Task: estimate the HISS result for N on O's site in amorphous InGaZnO4 of low density (5.53 g/cm³) (remark: a learned potential made the glass; not checked against measurements, and a related check on crystals missed; a single hole may be bound too weakly).
Answer: standard deviation over sites of the effective correlation energy U 0.88 eV

Task: estimate the HISS result for one N atom replacing one O atom in amorphous Ga-Zn oxide (Ga:Zn atomic ratio 1:5) (remark: a learned potential made the glass; not checked against measurements, and a related check on crystals missed; a single hole may be bound too weakly).
Answer: standard deviation over sites of the effective correlation energy U 0.62 eV

Q: What does HSE06 give for N on O's site in amorphous In-Ga-Zn oxide (In:Ga:Zn = 3:1:2) (remark: a learned potential made the glass; not checked against measurements, and a related check on crystals missed; a single hole may be bound too weakly)?
A: The standard deviation over sites of the effective correlation energy U is 0.92 eV.

Task: estimate the HISS result for N on O's site in amorphous In-Ga-Zn oxide (In:Ga:Zn = 1:3:2) (remark: a learned potential made the glass; not checked against measurements, and a related check on crystals missed; a single hole may be bound too weakly).
Answer: standard deviation over sites of the effective correlation energy U 0.84 eV

Task: estimate the HSE06 (relaxed in HSE06) result for interstitial O in amorphous In-Ga-Zn oxide (In:Ga:Zn = 2:1:1) (remark: a learned potential made the glass; not checked against measurements, and a related check on crystals missed).
Answer: standard deviation over sites of the effective correlation energy U 0.33 eV

Q: What does HSE06 give for N_O in amorphous In-Ga-Zn-O (In:Ga:Zn = 4:1:1) (remark: a learned potential made the glass; not checked against measurements, and a related check on crystals missed; a single hole may be bound too weakly)?
A: The standard deviation over sites of the effective correlation energy U is 0.60 eV.

Q: What does HSE06 give for the nitrogen-on-oxygen substitutional defect in Ga2O3 (amorphous) (remark: a learned potential made the glass; not checked against measurements, and a related check on crystals missed; a single hole may be bound too weakly)?
A: The standard deviation over sites of the effective correlation energy U is 0.60 eV.

Q: What does HSE06 give for one N atom replacing one O atom in amorphous In-Zn oxide (In:Zn atomic ratio 5:1) (remark: a learned potential made the glass; not checked against measurements, and a related check on crystals missed; a single hole may be bound too weakly)?
A: The standard deviation over sites of the effective correlation energy U is 0.52 eV.

Task: estimate the DD-PBE0 result for N_O in amorphous In-Ga-Zn-O (In:Ga:Zn = 1:2:1) (remark: a learned potential made the glass; not checked against measurements, and a related check on crystals missed; a single hole may be bound too weakly).
Answer: standard deviation over sites of the effective correlation energy U 0.85 eV